DFT results

* BaSrBi (P4/nmm, #129): PBEsol density of states within about 0.4 eV of the Fermi energy 1.104 states/eV per atom
* CaIrNiP2 (I-4m2), C substituting for P, 1 in 10: PBEsol density of states within about 0.4 eV of the Fermi energy 0.490 states/eV per atom
* Hf4GaAlN2 (P-6m2), neutral Al vacancy, 32-atom cell: r²SCAN-L density of states within about 0.4 eV of the Fermi energy 0.401 states/eV per atom
* TaPd6Te (P4/mmm), neutral Te vacancy, 32-atom cell: PBEsol density of states within about 0.4 eV of the Fermi energy 0.485 states/eV per atom
* Pd5Au2Cu (I4/mmm), Pt substituting for Au, 25% Pt: r²SCAN+SOC (remark: doubtful: the k-mesh, or the interpolation on it, may be too coarse) density of states within about 0.4 eV of the Fermi energy 1.004 states/eV per atom
* Y4Ir7Ge6 (Im-3m), neutral Ir-on-Y antisite, 34-atom cell: PBEsol density of states within about 0.4 eV of the Fermi energy 0.457 states/eV per atom
* Ag3SnSe4 (I-42m, #121), copper at the silver position (CuAg) (site 2 of 2), 1 of 12 replaced: r²SCAN+SOC density of states within about 0.4 eV of the Fermi energy 0.534 states/eV per atom
* La3Rh18Ga2Si10 (C2), middle pair: r²SCAN density of states within about 0.4 eV of the Fermi energy 0.362 states/eV per atom, pair interaction energy E_int (negative values indicate attraction) 0.007 eV